Task: estimate the r²SCAN result for cubic Zr6AuIn (Pm-3).
Answer: elastic modulus c11 219 GPa, elastic modulus c12 57.8 GPa and elastic modulus c44 47.4 GPa

Q: What does r²SCAN give for monoclinic Ti3Fe5P4 (Pm)?
A: The elastic modulus c11 is 296 GPa, the elastic modulus c12 is 121 GPa, the elastic modulus c13 is 74.9 GPa, the elastic modulus c22 is 286 GPa, the elastic modulus c23 is 121 GPa and the elastic modulus c33 is 328 GPa.

Q: What does r²SCAN give for tetragonal MnCo4Ni4 (I4/mmm)?
A: The elastic modulus c11 is 351 GPa, the elastic modulus c12 is 72.7 GPa, the elastic modulus c13 is 168 GPa, the elastic modulus c33 is 280 GPa, the elastic modulus c44 is 138 GPa and the elastic modulus c66 is 45.3 GPa.

Task: estimate the r2SCAN+rVV10 result for hexagonal SrSb (P-62m).
Answer: elastic modulus c11 63.0 GPa, elastic modulus c12 28.3 GPa, elastic modulus c13 18.7 GPa, elastic modulus c33 66.2 GPa and elastic modulus c44 23.5 GPa

Task: estimate the r²SCAN result for hexagonal Mg3PdGa2Al3 (P-62m).
Answer: elastic modulus c11 111 GPa, elastic modulus c12 51.2 GPa, elastic modulus c13 73.3 GPa, elastic modulus c33 76.2 GPa and elastic modulus c44 37.5 GPa

Task: estimate the r2SCAN+rVV10 result for monoclinic Cu2MnSnTeSe3 (Cm).
Answer: elastic modulus c44 27.6 GPa, elastic modulus c55 28.3 GPa, elastic modulus c66 11.4 GPa, elastic modulus c15 0.9 GPa, elastic modulus c25 0.7 GPa and elastic modulus c35 1.3 GPa

Q: What does r²SCAN give for orthorhombic Sr5LaMg6 (Immm)?
A: The elastic modulus c11 is 47.2 GPa, the elastic modulus c12 is 17.7 GPa, the elastic modulus c13 is 2.7 GPa, the elastic modulus c22 is 32.3 GPa, the elastic modulus c23 is 17.0 GPa and the elastic modulus c33 is 46.8 GPa.

Q: What does r²SCAN give for CaSi2O5 (P-1)?
A: The elastic modulus c11 is 175 GPa, the elastic modulus c12 is 72.3 GPa, the elastic modulus c13 is 68.1 GPa, the elastic modulus c22 is 327 GPa, the elastic modulus c23 is 143 GPa and the elastic modulus c33 is 303 GPa.

Task: estimate the r²SCAN result for monoclinic Cu2AuGe4 (C2/m).
Answer: elastic modulus c44 24.8 GPa, elastic modulus c55 24.5 GPa, elastic modulus c66 19.9 GPa, elastic modulus c15 0.3 GPa, elastic modulus c25 -1.7 GPa and elastic modulus c35 -0.7 GPa

Task: estimate the r²SCAN result for orthorhombic Ba4Au3In (Pmm2).
Answer: elastic modulus c44 14.0 GPa, elastic modulus c55 10.5 GPa and elastic modulus c66 13.9 GPa

Task: estimate the r2SCAN+rVV10 result for C22H36MnN6O12 (P-1).
Answer: elastic modulus c45 -0.4 GPa, elastic modulus c46 2.4 GPa and elastic modulus c56 0.0 GPa

Q: What does r²SCAN give for K2LaNb5O15 (P4/mbm)?
A: The elastic modulus c11 is 286 GPa, the elastic modulus c12 is 98.7 GPa, the elastic modulus c13 is 90.8 GPa, the elastic modulus c33 is 391 GPa, the elastic modulus c44 is 67.6 GPa and the elastic modulus c66 is 108 GPa.

Task: estimate the r²SCAN result for triclinic ordered TiGe0.25Si1.75 (P-1).
Answer: elastic modulus c11 318 GPa, elastic modulus c12 62.2 GPa, elastic modulus c13 96.7 GPa, elastic modulus c22 202 GPa, elastic modulus c23 55.8 GPa and elastic modulus c33 283 GPa

Q: What does r2SCAN+rVV10 give for triclinic C6H6N2O3 (P-1)?
A: The elastic modulus c44 is 8.7 GPa, the elastic modulus c55 is 6.1 GPa, the elastic modulus c66 is 3.5 GPa, the elastic modulus c14 is 1.3 GPa, the elastic modulus c15 is -0.3 GPa and the elastic modulus c16 is -1.1 GPa.

Q: What does r²SCAN give for tetragonal Ti2Ni9Ga (P4/mmm)?
A: The elastic modulus c11 is 295 GPa, the elastic modulus c12 is 169 GPa, the elastic modulus c13 is 170 GPa, the elastic modulus c33 is 292 GPa, the elastic modulus c44 is 140 GPa and the elastic modulus c66 is 137 GPa.

Task: estimate the r²SCAN result for CrPd6Al (Cmmm).
Answer: elastic modulus c44 69.7 GPa, elastic modulus c55 90.4 GPa and elastic modulus c66 91.5 GPa

Task: estimate the r²SCAN result for trigonal Nb2Ru (P-3m1).
Answer: elastic modulus c11 346 GPa, elastic modulus c12 156 GPa, elastic modulus c13 181 GPa, elastic modulus c33 327 GPa, elastic modulus c44 120 GPa and elastic modulus c14 35.0 GPa

Task: estimate the r²SCAN result for tetragonal Ba3Tm2O5Cl2 (I4/mmm).
Answer: elastic modulus c11 150 GPa, elastic modulus c12 74.5 GPa, elastic modulus c13 36.8 GPa, elastic modulus c33 97.9 GPa, elastic modulus c44 26.8 GPa and elastic modulus c66 65.5 GPa

Q: What does r²SCAN give for triclinic Pd2Pt2Cu5 (P-1)?
A: The elastic modulus c24 is -1.4 GPa, the elastic modulus c25 is -26.0 GPa, the elastic modulus c26 is 0.5 GPa, the elastic modulus c34 is 1.0 GPa, the elastic modulus c35 is 5.6 GPa and the elastic modulus c36 is -8.9 GPa.

Q: What does r2SCAN+U give for monoclinic CuCr3(PO4)4 (Pm)?
A: The elastic modulus c11 is 171 GPa, the elastic modulus c12 is 32.3 GPa, the elastic modulus c13 is 57.4 GPa, the elastic modulus c22 is 180 GPa, the elastic modulus c23 is 23.2 GPa and the elastic modulus c33 is 182 GPa.

Task: estimate the r2SCAN+U result for monoclinic BaCo2Sn2O7 (C2/m).
Answer: elastic modulus c46 -3.4 GPa

Q: What does r²SCAN give for monoclinic La2TiVS6 (P2_1/c)?
A: The elastic modulus c11 is 106 GPa, the elastic modulus c12 is 67.2 GPa, the elastic modulus c13 is 52.5 GPa, the elastic modulus c22 is 138 GPa, the elastic modulus c23 is 57.1 GPa and the elastic modulus c33 is 159 GPa.

Q: What does r2SCAN+rVV10 give for triclinic C6H9F6NdO9 (P-1)?
A: The elastic modulus c11 is 38.4 GPa, the elastic modulus c12 is 11.5 GPa, the elastic modulus c13 is 19.4 GPa, the elastic modulus c22 is 38.3 GPa, the elastic modulus c23 is 15.6 GPa and the elastic modulus c33 is 33.1 GPa.

Q: What does r2SCAN+U give for hexagonal Zn2V3O8 (P6_3mc)?
A: The elastic modulus c11 is 309 GPa, the elastic modulus c12 is 131 GPa, the elastic modulus c13 is 103 GPa, the elastic modulus c33 is 213 GPa and the elastic modulus c44 is 33.3 GPa.

Q: What does r2SCAN+rVV10 give for Yb(OH)2Cl (Pnma)?
A: The elastic modulus c11 is 97.3 GPa, the elastic modulus c12 is 42.7 GPa, the elastic modulus c13 is 20.2 GPa, the elastic modulus c22 is 162 GPa, the elastic modulus c23 is 56.9 GPa and the elastic modulus c33 is 110 GPa.

Task: estimate the r²SCAN result for triclinic LiCaP3O9 (P-1).
Answer: elastic modulus c24 -8.9 GPa, elastic modulus c25 4.5 GPa, elastic modulus c26 0.5 GPa, elastic modulus c34 -5.2 GPa, elastic modulus c35 11.9 GPa and elastic modulus c36 6.3 GPa

Q: What does r²SCAN give for Hf4C2AsS (P-6m2)?
A: The elastic modulus c11 is 319 GPa, the elastic modulus c12 is 92.6 GPa, the elastic modulus c13 is 119 GPa, the elastic modulus c33 is 340 GPa and the elastic modulus c44 is 152 GPa.

Task: estimate the r²SCAN result for AlVMoO7 (Pnma).
Answer: elastic modulus c44 39.4 GPa, elastic modulus c55 55.0 GPa and elastic modulus c66 30.3 GPa

Q: What does r²SCAN give for orthorhombic MgZr2N3 (Pnma)?
A: The elastic modulus c44 is 162 GPa, the elastic modulus c55 is 165 GPa and the elastic modulus c66 is 167 GPa.

Q: What does r²SCAN give for trigonal ZrNiAuAl (P-3m1)?
A: The elastic modulus c11 is 259 GPa, the elastic modulus c12 is 111 GPa, the elastic modulus c13 is 98.3 GPa, the elastic modulus c33 is 248 GPa, the elastic modulus c44 is 67.2 GPa and the elastic modulus c14 is -19.5 GPa.

Q: What does r²SCAN give for orthorhombic Ba3Ga2Ge2 (Immm)?
A: The elastic modulus c11 is 85.0 GPa, the elastic modulus c12 is 15.2 GPa, the elastic modulus c13 is 17.0 GPa, the elastic modulus c22 is 71.6 GPa, the elastic modulus c23 is 23.1 GPa and the elastic modulus c33 is 62.7 GPa.

Q: What does r²SCAN give for monoclinic Ni5As (C2/m)?
A: The elastic modulus c46 is 0.0 GPa.